Simulation summary

DFT-r2SCAN predicts that Si-terminated fluorite NiSi2(111) with an ordered adlayer of one O atom per primitive surface cell (cut leaving the top layer 0.78 Å over a (Ni) layer, smallest surface repeat unit) (remark: the layer's order was imposed) has a mean Ni-O bond length between added atoms and the substrate of 2.05 Å and a mean Si-O bond length between added atoms and the substrate of 1.59 Å.